Formula	Space group	Theory	Electron effective mass m* [mₑ]
Hf2ON2	C2/m	DFT-r2SCAN	0.57
RbSn2BrCl4	I4/mcm	r²SCAN+rVV10	0.40
C20H22O4	C2	r²SCAN+rVV10	9.10
LiSH·H2O	C2/m	r²SCAN+rVV10	0.51
Rb2TlNi2F7	I4/mmm	r²SCAN+U	2.80
Er2Zn(SO4)2(TeO3)2	P-1	DFT-r2SCAN	2.70
LiZnInF6	P42nm	DFT-r2SCAN	0.56
RbCrP2O5S2	C2	DFT-r2SCAN	8.70
Ca2BrCl3	C2/m	r²SCAN+rVV10	0.92
La4CuO7	C2/m	DFT-r2SCAN	1.40
GdInI6	C2	r²SCAN+rVV10	1.50
Be2GeSiN4	I-4	DFT-r2SCAN	0.39
PbC10N2H8Br2	C2/m	r²SCAN+rVV10	3.50
K2PmSmTe4	P2/m	r²SCAN+rVV10	0.49
LiBaMnS3	P21/m	DFT-r2SCAN	1.10
La3Au3Sb4	I-43d	r²SCAN+rVV10	0.34
BaCaAl4O8	Imm2	DFT-r2SCAN	0.43
Na3Sr3Bi2Sb	P-62m	r²SCAN+rVV10	0.13
C4H8ClN	P21/c	r²SCAN+rVV10	2.30
YTaPt2Sn2	Pmn21	DFT-r2SCAN	0.88
Rb2TiSe3	P-1	r²SCAN+rVV10	9.10
Rb2HgSnBr6	R-3	r²SCAN+rVV10	0.26
Rb2NaScBr6	Fm-3m	r²SCAN+rVV10	3.40
anhydrous guanine (C5H5N5O)	-	r²SCAN+rVV10	3.30